DFT results

Compound; Space group; Case; Theory; Remark; Result
monoclinic H2MgO4Sn; #14; (001) facet, against: CdTe; HSE06, as a correction to r²SCAN+rVV10; -; "ionization potential from the HSE06 hybrid functional 7.57 eV; electron affinity (EA) from the HSE06 hybrid functional 2.90 eV"
trigonal Ba3NiO9Ta2; #164; (01-12) facet; r²SCAN+U; may be polar; specific surface energy 1.5 J m-2
tetragonal Ga2Ru4SnZn; #123; (112) facet; RPBE; -; "RPBE adsorption energy of H -0.40 eV; OH adsorption energy (RPBE) 0.16 eV; RPBE adsorption energy difference ΔE_H − ΔE_OH -0.56 eV"
tetragonal Ba2Nb5O9; #123; -; r²SCAN; -; ΔHf -2.8 eV per atom
Be2PoTe; P3m1; -; r²SCAN+rVV10; -; average volume per atom 24 Å3/atom
hexagonal Co3Ga; #194; (0001) facet; r²SCAN; -; specific surface energy 1.5 J m-2
Mg2SnSiN4; Pc; -; r²SCAN; -; average volume per atom 12 Å3/atom
cubic As8Cs6Ga13Ge13; #216; -; r²SCAN; -; K0 52 GPa
SbSi3N3; P63mc; (10-10) surface; DD-RSH-CAM, as a correction to r²SCAN; -; "DD-RSH-CAM ionization potential of the most stable surface 5.86 eV; E_vac − E_CBM (DD-RSH-CAM) 3.14 eV"
cubic Al3As4Ga; #215; -; r²SCAN+rVV10; -; total magnetic moment per atom 0.0 Bohr magnetons per atom
tetragonal CdF3Na3O; #123; -; r²SCAN+rVV10; -; "volumetric mass density 4.32 g cm⁻³; energy relative to competing phases 44 meV per atom; cohesive energy Ec 3.80 eV per atom"
monoclinic OS2Tm2; #14; -; r²SCAN+rVV10; -; average volume per atom 18 Å3/atom